DFT results

- NbFeIr<sub>2</sub> intermetallic (space group No. 123): DFT-PBEsol energy of formation -0.44 eV/atom
- TiNiCo<sub>2</sub> intermetallic (space group No. 123), 5 GPa: DFT-PBEsol orbital moment of the most magnetic element 0.044 μB
- Y3Rh2Au (space group P4/mmm): DFT-PBEsol energy of formation -0.82 eV/atom
- ordered MnAl<sub>1.5</sub>Ga<sub>1.5</sub> (space group No. 21), (001) in-plane biaxial strain of -2.4%: DFT-PBEsol lattice constant a 5.147 Å, lattice constant b 7.723 Å, lattice constant c 5.358 Å, density 6.238 g/cm³, mean distance to the nearest neighbour 2.573 Å, shortest distance from Mn to its first shell of neighbours 2.573 Å
- tantalum niobium oxide Ta<sub>3</sub>NbO<sub>5</sub> (space group No. 8), with the lattice vectors of Ta<sub>3</sub>NbN<sub>5</sub>: OFR2 density of states within about 0.2 eV of the Fermi level 0.333 states/eV per atom
- strontium copper gold antimonide Sr<sub>4</sub>CuAuSb<sub>2</sub> (space group No. 123): MACE-MPA-0 (machine-learned potential) shear modulus (Hill average) 17.95 GPa, Young's modulus (Hill average) 45.20 GPa, elastic constant C11 54.01 GPa, elastic constant C12 24.81 GPa, elastic constant C13 15.29 GPa, elastic constant C33 62.82 GPa
- lithium chromium sulfide LiCrS<sub>2</sub> (space group No. 164): DFT-PBEsol (remark: not the ground state) energy of formation -1.02 eV/atom
- 15R-ZnS (space group R3m): rVV10 energy relative to the P3m1 structure 0.93 meV/atom